| Formula | Space group | System | Functional | Remark | Result |
|---|---|---|---|---|---|
| 1T'-TaTe2 | C2/m | - | HSE06+D3(BJ) | - | density of states within about 0.4 eV of the Fermi level 0.268 states/eV per atom |
| HfV<sub>3</sub>In<sub>2</sub>C<sub>2</sub> | No. 156 | - | r²SCAN+SOC | - | density of states within about 0.4 eV of the Fermi level 0.621 states/eV per atom |
| VFe<sub>2</sub>Pt<sub>3</sub> | - | (110)-oriented film, film thickness ca. 8 Å, Miller indices {110} referred to the underlying tetragonal lattice | PBEsol+DMFT | - | largest lasting moment of a d shell in the paramagnet 2.818 μB; largest instantaneous moment of a d shell 2.959 μB |
| γ-GaSe | R3m | Cr substituting for Ga (site 1 of 2), 1 in 14 | mBEEF | - | net spin moment of the cell 3 μB; largest spin moment on one atom 3.376 μB |
| BaSr<sub>3</sub>S<sub>2</sub>H<sub>4</sub> | No. 8 | - | PET-MAD-S 1.6 (machine-learned potential) | - | bulk modulus 43 GPa |
| AuAlS<sub>2</sub> | No. 12 | - | r²SCAN+SOC | - | volume 19.3 Å³/atom |
| HgZnO<sub>2</sub>(110) surface | No. 122 | 7.0 Å thick | HSE06 | - | electron affinity 4.31 eV |
| TaNbMoP<sub>3</sub>(010) surface | No. 38 | 4.9 Å thick | PET-MAD-S 1.6 (machine-learned potential) | doubtful: the cells may differ in a second way, such as a distortion that only some of them made, so their differences needn't come from the stated change | surface energy 2.29 J/m2 |
| Ca3Pd4Bi2 | C2/m | neutral Pd vacancy (9-fold site), 36-atom cell, from the pure elements | PBEsol | - | formation energy 0.91 eV |
| Ir<sub>2</sub>Rh<sub>7</sub> | No. 162 | Ni replacing Ir (Ni<sub>Ir</sub>), sublattice concentration 1/6 | PET-OMat-S (machine-learned potential) | - | substitution energy 0.30 eV |
| Au<sub>2</sub>PdSn | No. 119 | Cd replacing Pd (Cd<sub>Pd</sub>), sublattice concentration 1/8 | r2SCAN | - | substitution energy 0.34 eV |
| Ti<sub>2</sub>WAl<sub>9</sub> | No. 69 | - | OFR2 | - | density of states within about 0.4 eV of the Fermi level 0.293 states/eV per atom |
| SbSeO | No. 5 | - | r²SCAN+D3(BJ) | - | bulk modulus 21 GPa |
| Y<sub>2</sub>Au<sub>2</sub>Bi(100) surface | No. 127 | 11.8 Å thick | r²SCAN+rVV10 | doubtful | density of states within about 0.2 eV of the Fermi level 0.629 states/eV per atom |
| CaY<sub>5</sub>Ag<sub>3</sub> | No. 38 | - | HSE06 | doubtful: it includes the strain energy of another functional's geometry | formation energy -0.17 eV/atom |
| SrHgAs<sub>2</sub>O<sub>7</sub> | No. 2 | - | r2SCAN | - | theoretical widest gap near the Fermi level 2.114 eV; theoretical gap between filled and empty levels 2.114 eV |